Computed values

[PET-MAD-S 1.6 (machine-learned potential)] PbMgCdSn2S5 in Fmm2, I4mm ordering, 0% unlike pairs: energy relative to the I4mm ordering with 40% unlike pairs = 6.027 meV atom⁻¹
[PBEsol] HfTa2Nb2N5 in Amm2 (remark: doubtful): energy relative to the I4mm ordering with 40% unlike pairs = 9.393 meV atom⁻¹